DFT results

ordered Hg0.5Zn0.5Te (11-20) surface [R3m], film 6.7 angstroms in thickness / MACE-MPA-0 (machine-learned potential) / E_surf: 0.13 J/m²
Ga2NAs [P3m1], (11-20) surface, 7.3 Å film / MACE-MPA-0 (machine-learned potential) / E_surf: 0.25 J/m²
InGaAsSb [R3m], (11-20) surface, 8.5 Å film / PET-OMAD-S (machine-learned potential) / E_surf: 0.36 J/m²
2H-gallium antimonide (10-10) surface, film 3.7 angstroms in thickness / PBEsol+D3(BJ) (remark: doubtful: it includes the strain energy of another functional's geometry) / E_surf: 0.66 J/m²
orthorhombic NiGe [Pnma], (001) surface, 11.5 Å film / DFT-PBE (remark: doubtful: it includes the strain energy of another functional's geometry) / E_surf: 1.39 J/m²
manganese (111) surface [Fm-3m], film 14.0 angstroms in thickness / DFT-PBE (remark: doubtful: it includes the strain energy of another functional's geometry) / E_surf: 2.46 J/m²
Ti2CN [R-3m], (10-10) surface, 4.3 Å film / DFT-PBE (remark: doubtful: it includes the strain energy of another functional's geometry) / E_surf: 3.34 J/m²
Ni3In2Bi2 (001) surface [C2/m], film 5.1 angstroms in thickness / DFT-PBEsol / E_surf: 0.52 J/m²
HfNbO4 (001) surface [I4_1/a], film 5.2 angstroms in thickness / CHGNet 0.3.0 (machine-learned potential) / E_surf: 0.57 J/m²
W2Ag (001) surface [Fmmm], film 20.8 angstroms in thickness / WC (remark: doubtful: it includes the strain energy of another functional's geometry) / E_surf: 4.05 J/m²
delafossite LaCuO2 (11-20) surface [R-3m], film 5.7 angstroms in thickness / DFT-PBEsol / E_surf: 0.83 J/m²
Cd2ZnS2Se [Imm2], (100) surface, 6.1 Å film / DFT-PBEsol / E_surf: 0.45 J/m²